Calculations on manganese incorporated on the zinc sublattice (Mn_Zn) in zinc telluride [F4̄3m, no. 216] with r²SCAN+rVV10 with HSE06 band edges (remark: this method missed its lab check) yield an only stable charge of 0.00 e.

Calculations on calcium incorporated on the germanium sublattice (Ca_Ge) in Ge₄SeS₃ [P1̄, no. 2] (atomically ordered alloy, substitution at the 2i Wyckoff site, 3 neighbouring S atoms, average site–S distance 2.44 Å) with HSE06 yield an only stable charge of 0.00 e.

Calculations on selenium incorporated on the tellurium sublattice (Se_Te) in BiSbTe₃ [P2/m, no. 10] (site 1e of an ordered alloy, neighbours 2×Sb and 4×Bi, ⟨d⟩ = 3.23 Å) with r²SCAN+rVV10 with HSE06 band edges (remark: this method missed its lab check) yield an only stable charge of 0.00 e.

Calculations on sulfur incorporated on the selenium sublattice (S_Se) in MgZn₇Se₈ [F4̄3m, no. 216] (site 16e of an ordered alloy, neighbours 3×Zn and 1×Mg, ⟨d⟩ = 2.47 Å) with DD-RSH-CAM yield an only stable charge of 0.00 e.